Calculated properties

Ca2MnAlO5 (Ima2), (010) surface
functional: DFT (r2SCAN)
remark: on (010), next to Al and O
energy of H2's fragments side by side in r2SCAN: -0.75 eV

Sc4N (C2/c), (24-1) surface
functional: DFT (r2SCAN)
remark: on (24−1), next to Sc
energy of H2's fragments side by side in r2SCAN: -1.75 eV

Ge1 Os1 Zr1 (No. 189), (11-21) surface plane
functional: DFT (r2SCAN)
remark: on the OsGe side of (11−21), next to Ge, Os and Zr
energy of H2's fragments side by side in r2SCAN: -1.23 eV

Cu2 Hg1 S3 Sn1 Te1 (No. 8), (010) surface plane
functional: DFT (r2SCAN)
remark: on (010), next to Cu, Hg and S
energy of H2's fragments side by side in r2SCAN: 0.16 eV